DFT results

According to RPBE, the asymmetric 52.2° Σ75 CSL boundary (3 4̄ 0)/(2 1̄1 10) decorated with chlorine in NiAl (structure type CsCl) (lowest arrangement found, 3.25 solute atoms per nm²) (remark: not checked against measurements; the solute changed the boundary's structure; a lower structure may exist) has a segregation energy averaged over the solute atoms (from the most favourable site in bulk NiAl, negative for binding) of -5.23 eV.